With optB88-vdW, we obtain for trigonal tantalum osmium silver oxide TaOsAgO6 (P312) a density of states within about 0.2 eV of the Fermi level of 0.518 states/eV per atom, a spin polarisation near the Fermi level of 16.00 % and a largest spin moment on one atom of 0.917 μB.
Calculations on monoclinic In3PAsSb (Pm) (uniaxial [100] strain of -3.6%) with HSE06 yield an onset of strong absorption (10 per μm) of 1.906 eV, a reflectance at 589 nm of 36.97 %, a refractive index at 589 nm of 3.958, a refractive index at 193 nm of 1.182 and an extinction coefficient at 193 nm of 2.482.
Calculations on wurtz-stannite HgAg2GeS4 with mBEEF yield a calculated smallest direct gap of 0.736 eV.
Calculations on tetragonal ordered Hf0.5Zr0.5TiVRu (P-4m2) with HSE06 yield a calculated band gap of 0.00 eV.
With DD-r²SCANH, we obtain for monoclinic AgSbS16F6 (C2/c) (under 0.5 GPa) a calculated band gap of 4.41 eV.
With HSE06, we obtain for monoclinic Cu2GaLaCa2Se6 (Pm) a calculated band gap of 0.80 eV.
Calculations on tetragonal Pt-Ni compound PtNi4 (I4/m) (biaxial ε_∥ = +2.4%, (001) plane) with PBEsol yield an energy relative to the unstrained cell of 9.531 meV/atom and a mean in-plane stress, positive in tension of 5.130 GPa.
Calculations on orthorhombic NiMgPI (Pmm2) with MACE-MPA-0 (machine-learned potential) yield a volume of 25.1 Å³ per atom.